* methylated a-SiO2 slab modeling SiOCH, bearing 2.8 Si-CH3 groups and 1.4 OH groups per nm², pinacolborane adsorbed, 1.45 nm² cell: ωB97M-V//r2SCAN+rVV10 (remark: not checked against measurements; one patch of a glass that a learned potential made; the slab may have a lower form) molecular adsorption energy (negative if bound) -0.83 eV
* amorphous Al2O3 with 7.2 OH/nm², tricarbonyl(trimethylenemethane)ruthenium adsorbed on a full inhibitor layer of (dimethylamino)trimethylsilane (bound by SiMe3(NMe2) + H* → SiC3H9* + C2H7N; 2.7 per nm²), 1.11 nm² cell: rev-vdW-DF2//r2SCAN+rVV10 (remark: not checked against measurements; one patch of a glass that a learned potential made; the slab has a lower form) molecular adsorption energy (negative if bound) -0.57 eV
* amorphous HfO2 with 6.7 OH/nm², (cyclopentadienyl)tris(dimethylamido)hafnium adsorbed on a full inhibitor layer of bis(dimethylamino)dimethylsilane (bound by SiMe2(NMe2)2 + H* → SiC4H12N* + C2H7N; 1.7 per nm²), less one molecule per cell,, 1.19 nm² cell: HSE06-D3(BJ)//r2SCAN+rVV10 (remark: not checked against measurements; one patch of a glass that a learned potential made) molecular adsorption energy (negative if bound) -1.70 eV
* bare Ru(0001) surface, Hf(NO3)4 adsorbed on a full inhibitor layer of acetic acid (bound by AcOH → C2H3O2* + ½ H2; 7.6 per nm²), less one molecule per cell,, 1.57 nm² cell: optB88-vdW//r2SCAN+rVV10 (remark: not checked against measurements; the adsorbed precursor has a lower state, perhaps behind a barrier; the adsorbed precursor is ionized, so this holds only at about one per cell) molecular adsorption energy (negative if bound) -1.02 eV